DFT results

[r²SCAN] AlSb (space group F-43m), in shear on (111) along [11-2], other stresses relaxed: elastic strain energy per atom at a shear strain of 1.4% = 0.5 meV per atom, elastic strain energy per atom at a shear strain of 3.5% = 2.9 meV per atom, elastic strain energy per atom at a shear strain of 7% = 11.3 meV per atom, elastic strain energy per atom at a shear strain of 10.5% = 24.5 meV per atom, elastic strain energy per atom at a shear strain of 14% = 42.0 meV per atom, elastic strain energy per atom at a shear strain of 17.5% = 63.0 meV per atom
[harmonic transition-state theory on RPBE//rev-vdW-DF2] Al(CH3)3* → Al(CH3)2* + CH3* on I-precovered (5.2 nm⁻²) Al/Sc-terminated Al3Sc(111), A = 1.16 nm² (remark: the layer rearranges into a higher form than its reference, and a lower one may exist): log10(k_rev/s⁻¹) at 300 °C, per site at unit coverages = 4.7, common logarithm of the reaction probability per surface collision from the gas phase at 300 °C, layer blocking not included = -20.7
[r2SCAN+rVV10//rev-vdW-DF2] deposition of solid Co from one Co(CH2CHCH2)(CO)3(g) and 3 H2O2(g), releasing 3 CO2(g), 3 CO(g) and 11/2 H2(g) (remark: this method missed its lab check, putting depositions too far uphill): electronic contribution to the reaction energy = -5.13 eV, Δ_rG at 200 °C, p_i = 1 bar for every gas = -10.71 eV, Δ_rG at 300 °C, p_i = 1 bar for every gas = -11.63 eV, Δ_rG at 400 °C, p_i = 1 bar for every gas = -12.55 eV
[r2SCAN with HSE06 band edges] InAl7N8 (indium aluminum nitride) (space group Cm), Sr incorporated on the Al sublattice, atomically ordered alloy, substitution at the 2a Wyckoff site, 4 neighbouring N atoms, average site–N distance 1.91 Å (remark: a further charge may be stable; this method missed its lab check): highest thermodynamically stable charge state = 0.00 e, lower limit of the stable charge states = -1 e
[rev-vdW-DF2] Si2H6 adsorbed on Si-terminated Mo3Si(110) precovered with 5.9 I per nm², 1.35 nm² cell (remark: it may split as it lands): max. Si-H bond length (adsorbate) = 1.50 angstrom, Si–Si bond length in the adsorbate = 2.35 angstrom
[r²SCAN] amorphous gallium-zinc oxide (1:1 Ga:Zn), O atom (bonded to 1 Ga and 2 Zn; 3.47 Å from the defect) at interstitial H (charge -1; as a hydroxyl; nearest metals Ga at 2.5 Å, Ga at 2.6 Å, Zn at 2.6 Å, Zn at 2.9 Å and Zn at 3.4 Å) (remark: such values missed their lab check; a learned potential made the glass; metals trap two of the electrons; includes a lasting rearrangement of the glass): ¹⁷O quadrupolar coupling constant C_Q = 4.06 MHz, asymmetry parameter η of the electric field gradient tensor = 0.85
[HISS] a Si vacancy near the interface of HfO2 on Si(001), 8.5 Å into the Si from interface 2, the lower (001) face of Si against HfO2, at a site bonded to 4 Si (remark: one site in one model; shallow levels aren't counted; a nearby site is lower; a lower state of another sort isn't counted): equilibrium charge state at E_F = E_VBM of Si = 1 e, thermodynamically stable charge state for E_F at the Si CBM = -1 e
[ωB97M-V without VV10//ωB97X-D3(BJ)] gaseous IrCp(vtms)(CO), name: carbonyl(cyclopentadienyl)(vinyltrimethylsilane)iridium (remark: not checked against measurements): mean electronic polarisability at zero frequency = 27.7 Å^3
[rev-vdW-DF2] SiH3F* dissociation to SiH3* + F* on the Ti5Si3(0001) surface exposing both Si and Ti (remark: this method missed its lab check; the program warned about an electronic state; it probably has a faster way to split): intrinsic activation energy of the surface step, from the adsorbed reactant = 0.33 eV, apparent activation barrier, referenced to the gas-phase reactant = -2.21 eV
[HSE] sinoite (Si2N2O), vacancy–C defect pair (Va_N–C_N), lowest-energy configuration for each charge state (remark: the pair may not be bound; not checked against measurements): shift of the defect formation energy on -1.5% hydrostatic volume change, q = -2, Fermi level pinned at the valence band maximum = 112 meV, shift of the defect formation energy on +1.5% hydrostatic volume change, q = -2, Fermi level pinned at the valence band maximum = -100 meV, strain-induced shift in formation energy under -2% in-plane biaxial strain on (001), q = -2, E_F = E_VBM = -90 meV, strain-induced shift in formation energy under +2% in-plane biaxial strain on (001), q = -2, E_F = E_VBM = 130 meV, ΔE_f (q = -2, E_F = E_VBM) at -1% strain under uniaxial stress along [100] = 38 meV, ΔE_f (q = -2, E_F = E_VBM) at +1% strain under uniaxial stress along [100] = -56 meV
[PBEsol ΔSCF on HSE06 geometries] amorphous Al2O3 with an amorphous ZrO2 overlayer, Al atom (bonded to 4 O at 1.77 to 1.87 Å and 1 Al at 2.80 Å; 1.9 Å from the defect's centre; 3.8 Å into the amorphous Al2O3 from the interface) at an O vacancy (charge 0; 4.2 Å into the amorphous Al2O3 from the interface) in a stack (remark: atoms' shifts narrowly missed their lab check; one small model of the interface; the frozen core made Al's shifts 12% off in test molecules): Al 2p BE shift (reference: mean peak position inside the amorphous Al2O3, defect absent) = -0.49 eV, Al 2p binding energy shift due to initial-state effects, relative to the line averaged over the interior of the amorphous Al2O3 before the defect is introduced = -0.03 eV, Al 2p final-state shift, referenced to the mean peak position in the interior of the pristine amorphous Al2O3 = -0.46 eV
[HSE06 (partly with r2SCAN force constants) + T-matrix and Boltzmann transport] 4H-SiC (space group P63mc), Y on Si's site, 4H polytype, quasi-cubic (k) Si site, neutral, 1 unpaired electron, 1e20 defects/cm³ (remark: the same calculation in r2SCAN missed its lab check; leaves out scattering by the defect's spin or reorientation; rough, as its electronic state depends on the k-points): average defect scattering rate of 2 THz phonons from mass contrast alone = 0.40 ns⁻¹, average defect scattering rate of 3 THz phonons from mass contrast alone = 2.6 ns⁻¹, average defect scattering rate of 4 THz phonons from mass contrast alone = 13 ns⁻¹, average defect scattering rate of 6 THz phonons from mass contrast alone = 260 ns⁻¹, average defect scattering rate of 8 THz phonons from mass contrast alone = 98 ns⁻¹, average defect scattering rate of 12 THz phonons from mass contrast alone = 59 ns⁻¹